Compound, Symmetry, Case, Functional, Result
HfZrO4 (HZO), Cmmm, Ca dopant on a Hf site, DFT (r2SCAN), Bader charge of the Ca atom (defect charge -2) 1.59 e
MgSe8Zn7, F-43m, "Ca dopant on a Mg site, alloy with ordered site occupancies", DFT (r2SCAN), Bader charge of the Ca atom (defect charge 0) 1.48 e
Al7BN8, Cm, "Ca on B's site, an ordered alloy", DFT (r2SCAN), Bader charge of the Ca atom (defect charge -1) 1.43 e